PBEsol+DMFT predicts that B11 TiAg has a largest persistent d-electron local moment in the paramagnet of 0.094 μ_B, a largest equal-time local magnetic moment of any d shell of 1.674 μ_B and a m*/m_band of 1.131.

PBEsol+DMFT gives NbAg₈ in I4/mmm, tetragonal a largest persistent d-electron local moment in the paramagnet of 1.103 μ_B, a largest equal-time local magnetic moment of any d shell of 2.163 μ_B and a m*/m_band of 1.489.

PBEsol+DMFT gives Cu2NiSn in P4/mmm a largest persistent d-electron local moment in the paramagnet of 0.060 μ_B, a largest equal-time local magnetic moment of any d shell of 0.938 μ_B and a m*/m_band of 1.171.

PBEsol+DMFT gives PdAgCuO4 in Imma a largest persistent d-electron local moment in the paramagnet of 0.448 μ_B, a largest equal-time local magnetic moment of any d shell of 1.137 μ_B and a m*/m_band of 1.923.

PBEsol+DMFT predicts that full-Heusler ZrCo₂Ga in Fm3̄m, cubic (biaxially strained by +2% in the (001) plane) has a largest persistent d-electron local moment in the paramagnet of 0.399 μ_B, a largest equal-time local magnetic moment of any d shell of 1.448 μ_B and a m*/m_band of 1.782.

PBEsol+DMFT gives TaFeGa₅ in P4/mmm, tetragonal (biaxially strained by -2.25% in the (001) plane) a largest persistent d-electron local moment in the paramagnet of 0.166 μ_B, a largest equal-time local magnetic moment of any d shell of 1.651 μ_B and a m*/m_band of 1.143.

PBEsol+DMFT predicts that MoBr4 in C2/m has a largest persistent d-electron local moment in the paramagnet of 0.805 μ_B, a largest equal-time local magnetic moment of any d shell of 1.879 μ_B and a m*/m_band of 1.654.

PBEsol+DMFT predicts that Co2Ni3Al3 in P4/mmm has a largest persistent d-electron local moment in the paramagnet of 0.430 μ_B, a largest equal-time local magnetic moment of any d shell of 1.435 μ_B and a m*/m_band of 1.672.